Calculated properties

[PET-MAD-S 1.6 (machine-learned potential)] La2Rh2Ag in P2/m: bulk modulus B_0 = 68 GPa
[PBEsol] TiCuZn in P4mm: c33 = 161.6 GPa, c44 = 92.61 GPa, direction-averaged Drude plasma frequency = 5.628 eV, basal-plane Drude plasma energy ħω_p = 6.118 eV, c-axis Drude plasma frequency = 4.491 eV, directionally averaged resistivity–mean free path product = 7.189 10⁻¹⁶ Ω m²
[rSCAN] TaTiGe₂Si₂ in C2: mean density of states in a window of roughly ±0.2 eV centred on E_F = 0.288 states/eV per atom
[PBEsol] Sc₄As₃Te in Cmmm: Θ_D (elastic) = 389.8 K
[r²SCAN] Ti₅Rh in P4/mmm: V/N = 16.3 Å³ per atom
[HSE06] CaRhP in P-6m2 (remark: doubtful): mean density of states in a window of roughly ±0.2 eV centred on E_F = 0.641 states/eV per atom
[r²SCAN] Pt3Au2 in P-3m1, +3% biaxial strain in the (11-20) plane, other dimensions held (remark: without LO-TO splitting): top zone-centre optical mode = 126 1/cm
[PET-OMAD-S (machine-learned potential)] Au₂Al in P6̄2m (remark: doubtful: it relaxed to a cell whose proportions differ from the given one's by over 8%): V/N = 16.2 Å³ per atom